Au$_{6}$InSc$_{2}$ (space group C2/m), (010)-oriented surface, 15.0 Å thick film / DFT (r2SCAN) / DOS within ~0.2 eV of E$_{F}$ 0.500 states/eV per atom
Al$_{2}$Cu$_{5}$Si (space group I4/mmm), (100)-oriented surface, 5.6 Å thick film / DFT (PBEsol) / DOS within ~0.2 eV of E$_{F}$ 0.387 states/eV per atom
BaRuY$_{3}$ (space group Pmma), (001)-oriented surface, 6.6 Å thick film / HISS / DOS within ~0.2 eV of E$_{F}$ 1.141 states/eV per atom
V2CSn MAX phase (space group P63/mmc), (11-20) surface, 6.2 Å film / HISS / DOS within ~0.2 eV of E$_{F}$ 0.349 states/eV per atom
Ga$_{3}$MgNi$_{4}$ (space group R$\bar{3}$m) / DFT-LDA / DOS within ~0.2 eV of E$_{F}$ 0.437 states/eV per atom
Pt5Ag (space group P4/mmm), (110) surface, 5.9 Å film / hybrid DFT (HSE06) / DOS within ~0.2 eV of E$_{F}$ 0.674 states/eV per atom
MgSe$_{3}$Y$_{2}$ (space group I4/mmm) / DFT-LDA / DOS within ~0.2 eV of E$_{F}$ 0.322 states/eV per atom
Ga$_{2}$OSc$_{4}$ (space group I4/mmm), (100)-oriented surface, 6.3 Å thick film / DFT (PBEsol) / DOS within ~0.2 eV of E$_{F}$ 1.122 states/eV per atom
Nb$_{3}$TaTi$_{2}$ (space group P$\bar{1}$), (001)-oriented surface, 13.8 Å thick film / vdW-DF-cx / DOS within ~0.2 eV of E$_{F}$ 1.531 states/eV per atom
AuO$_{3}$Ra$_{2}$, (001)-oriented film, ~13 Å thick, indexed on the ordered crystal's axes, outermost Ra replaced by Ba / DFT (r2SCAN) / DOS within ~0.2 eV of E$_{F}$ 0.069 states/eV per atom
Pt2CuZn (space group R-3m) / LDA (VWN) / DOS within ~0.2 eV of E$_{F}$ 0.482 states/eV per atom / mean Fermi velocity ⟨v$_{F}$⟩ 6.951 10⁵ m/s
Rh2Pt (space group Pnma), (100) surface, 10.8 Å film / r2SCAN+SOC / DOS within ~0.2 eV of E$_{F}$ 1.589 states/eV per atom
MoRh$_{4}$ (space group I4/m), (110)-oriented surface, 4.3 Å thick film / rev-vdW-DF2 / DOS within ~0.2 eV of E$_{F}$ 1.930 states/eV per atom
AuHfIn (space group I4/mmm) / HSE12 / DOS within ~0.2 eV of E$_{F}$ 0.194 states/eV per atom
ThSi2 (space group P6/mmm), (10-11) surface, 10.7 Å film / DFT-LDA (remark: doubtful) / DOS within ~0.2 eV of E$_{F}$ 0.700 states/eV per atom
Al$_{3}$GaLa (space group I4mm), (100)-oriented surface, 4.3 Å thick film / BEEF-vdW (remark: doubtful) / DOS within ~0.2 eV of E$_{F}$ 0.698 states/eV per atom
Co2CuSn4 (space group R-3m), (0001) surface, 8.7 Å film / DFT (PBEsol) / DOS within ~0.2 eV of E$_{F}$ 0.583 states/eV per atom
Ir$_{5}$Mo$_{4}$V (space group P4/mmm) / DFT (PBEsol) / DOS within ~0.2 eV of E$_{F}$ 0.698 states/eV per atom
Ni$_{2}$Sb$_{2}$Y (space group P4/nmm), (100)-oriented surface, 6.5 Å thick film / r2SCAN+rVV10 (remark: doubtful) / DOS within ~0.2 eV of E$_{F}$ 0.514 states/eV per atom
Ca$_{2}$RuZn$_{6}$ (space group P$\bar{3}$m1) / r2SCAN+SOC / DOS within ~0.2 eV of E$_{F}$ 0.395 states/eV per atom
BaCa$_{3}$Pd (space group P6$_{3}$/mmc), (10$\bar{1}$0)-oriented surface, 7.0 Å thick film / r2SCAN+SOC (remark: doubtful) / DOS within ~0.2 eV of E$_{F}$ 0.794 states/eV per atom
CoGeSiTi (space group Pmn2$_{1}$), (100)-oriented surface, 3.8 Å thick film / DFT (r2SCAN) / DOS within ~0.2 eV of E$_{F}$ 1.046 states/eV per atom
TiVZn4 (space group P4/mmm) / PBEsol+SOC / DOS within ~0.2 eV of E$_{F}$ 0.569 states/eV per atom
LaMg$_{3}$ (space group P6$_{3}$/mmc), (0001)-oriented surface, 5.2 Å thick film / vdW-DF-C09 / DOS within ~0.2 eV of E$_{F}$ 1.210 states/eV per atom
CuIn$_{2}$Ni$_{2}$ (space group P$\bar{3}$m1), (10$\bar{1}$0)-oriented surface, 7.1 Å thick film / DFT (r2SCAN) (remark: doubtful) / DOS within ~0.2 eV of E$_{F}$ 0.542 states/eV per atom
PdGa3 (space group Cmcm), (100) surface, 5.1 Å film / optB88-vdW (remark: doubtful) / DOS within ~0.2 eV of E$_{F}$ 0.412 states/eV per atom
AgMg$_{3}$Sr$_{4}$, (110)-oriented film, ~11 Å thick, indexed on the ordered crystal's axes, outermost Sr replaced by Ca / DFT (PBEsol) / DOS within ~0.2 eV of E$_{F}$ 0.913 states/eV per atom
SrAgIn2 (space group R-3m), (11-20) surface, 9.3 Å film / hybrid DFT (HSE06) / DOS within ~0.2 eV of E$_{F}$ 0.394 states/eV per atom
Y6In2C (space group Fm-3m), (111) surface, 22.4 Å film / DFT (r2SCAN) / DOS within ~0.2 eV of E$_{F}$ 0.710 states/eV per atom
Ag$_{5}$Au$_{4}$In (space group C2/m), (100)-oriented surface, 21.7 Å thick film / DFT-LDA (remark: doubtful) / DOS within ~0.2 eV of E$_{F}$ 0.258 states/eV per atom
Au$_{2}$Sb (space group P6$_{3}$/mmc), (11$\bar{2}$0)-oriented surface, 10.4 Å thick film / DFT (PBEsol) (remark: doubtful) / DOS within ~0.2 eV of E$_{F}$ 0.536 states/eV per atom
AuCu$_{2}$Y$_{4}$Zn (space group R$\bar{3}$m), (10$\bar{1}$0)-oriented surface, 7.1 Å thick film / r2SCAN+SOC / DOS within ~0.2 eV of E$_{F}$ 0.831 states/eV per atom